First-principles data

HSE06 run on C dangling bond with three Si back-bonds and added SH near the SiO2 interface on the polar faces of 4H-SiC, 1.0 Å into the 4H-SiC from interface 2, the C face, (000-1), of 4H-SiC against SiO2 (remark: one site in one model; its depth differs with its charge; this method missed its lab check) finished: Fermi-contact term A_iso for S-33, atom of highest spin density, q = +1 = 24.9 MHz